First-principles data

Calculations on In₂GaAl₃Sb₆ (P31m) with r2SCAN+D3(BJ) (remark: doubtful: it includes the strain energy of another functional's geometry) yield a formation energy per atom of -0.20 eV atom⁻¹.

With LDA, we obtain for SrSeS (Cmcm) a formation energy per atom of -1.48 eV atom⁻¹.

With HSE06, we obtain for NaInTe₂ (P4̄m2) a formation energy per atom of -0.70 eV atom⁻¹.

Calculations on SrCa2NAs (P4/mmm) with HSE06 yield a formation energy per atom of -1.07 eV atom⁻¹.

With PBEsol, we obtain for KAgC₂ (P4/mmm) a formation energy per atom of 0.43 eV atom⁻¹.

With r2SCAN, we obtain for ScTlGeI₆ (P312) a formation energy per atom of -1.06 eV atom⁻¹.

Calculations on AgGaSTe (Cc) with BEEF-vdW yield a formation energy per atom of -0.40 eV atom⁻¹.

With HSE06, we obtain for NiAl₄Sn (P4/mmm) a formation energy per atom of -0.19 eV atom⁻¹.

Calculations on Zr₃TaSi₄Te₄ (I4mm) with SCAN+rVV10 yield a formation energy per atom of -0.72 eV atom⁻¹.

With r2SCAN+D3(BJ), we obtain for Mg₂GeO₄ (magnesium orthogermanate) (P3̄m1) a formation energy per atom of -2.54 eV atom⁻¹.

With PBEsol, we obtain for LiPtF₆ (R3̄) a formation energy per atom of -1.60 eV atom⁻¹.

Calculations on NiCu₂Si (I4/mmm) with r2SCAN+rVV10 yield a formation energy per atom of -0.18 eV atom⁻¹.

With optB88-vdW, we obtain for ZnIn₄Sb₄S (R3m) (remark: doubtful: it includes the strain energy of another functional's geometry) a formation energy per atom of -0.15 eV atom⁻¹.

Calculations on Sr₅Bi₂O₂ (P4/mmm) with MACE-MPA-0 (machine-learned potential) yield a formation energy per atom of -1.77 eV atom⁻¹.

With SCAN, we obtain for Al3B2As5 (R3m) (remark: doubtful: it includes the strain energy of another functional's geometry) a formation energy per atom of -0.19 eV atom⁻¹.

With PBEsol, we obtain for MgTaN2 (R-3m) a formation energy per atom of -1.21 eV atom⁻¹.

Calculations on LaPdP (I4₁md) with PBEsol yield a formation energy per atom of -1.32 eV atom⁻¹.

Calculations on ScPd₂Zn₂ (P3̄m1) with LDA yield a formation energy per atom of -0.53 eV atom⁻¹.

With PET-OMat-S (machine-learned potential), we obtain for In2GaB6 (R-3m) a formation energy per atom of 0.52 eV atom⁻¹.

With mBEEF, we obtain for HfNbAg (P4/nmm) a formation energy per atom of -0.11 eV atom⁻¹.

Calculations on HfTaCu (P4/nmm) with r2SCAN yield a formation energy per atom of 0.07 eV atom⁻¹.

Calculations on Pt₈Ag (I4/mmm) with PBEsol yield a formation energy per atom of 0.02 eV atom⁻¹.

With LDA, we obtain for In₂Al₃P₄As (Imm2) (remark: doubtful: it includes the strain energy of another functional's geometry) a formation energy per atom of -0.43 eV atom⁻¹.

Calculations on HgBe₂SSe₂ (P3m1) with MS-B86bl yield a formation energy per atom of -0.53 eV atom⁻¹.

Calculations on TiW₂RuN₄ (P3̄m1) with HSE06 yield a formation energy per atom of -0.42 eV atom⁻¹.

With LDA, we obtain for Au₄SnSb (P4mm) a formation energy per atom of -0.06 eV atom⁻¹.

With r2SCAN, we obtain for Li3MgLa2Pd4 (C222) a formation energy per atom of -0.60 eV atom⁻¹.

With SCAN, we obtain for Y₂Ga (I4/mmm) a formation energy per atom of -0.47 eV atom⁻¹.

With BEEF-vdW, we obtain for YRuGa (P6̄m2) a formation energy per atom of -0.47 eV atom⁻¹.

With optB86b-vdW, we obtain for TaRh2Zn (Pmmm) a formation energy per atom of -0.53 eV atom⁻¹.

Calculations on MnPd7 (Fm-3m) with PBEsol (remark: not the ground state) yield a formation energy per atom of -0.10 eV atom⁻¹.

With PBEsol, we obtain for Na₄SrP₂ (R3̄m) a formation energy per atom of -0.50 eV atom⁻¹.